Computed values

PBEsol predicts that perovskite-phase PbZrO3 (space group R3c, zero stress, pseudocubic axes with a ≤ b ≤ c) (remark: the same calculation in r2SCAN+rVV10 missed its lab check; the cell is polar, so this may be a frozen ferroelectric's response) has a ratio of the soft-mode dielectric strength to the ionic permittivity along b of 0.15 and a fraction of the c-axis ionic permittivity due to the soft mode of 0.15.
LDA predicts that Gd-doped rutile TiO2 with 2 Gd replacing Ti and 1 O vacancy per 16 formula units (lowest-energy configuration found, relaxed to zero stress, space group P1, parent rutile axes with a ≤ b) (remark: the same calculation in r2SCAN+rVV10 missed its lab check; the rutile cell is partly reconstructed; the rutile cell can't hold a distortion that may lower it; the cell is polar, so this may be a frozen ferroelectric's response; undoped rutile TiO2 comes out much too soft) has a ratio of the soft-mode dielectric strength to the ionic permittivity along b of 0.11.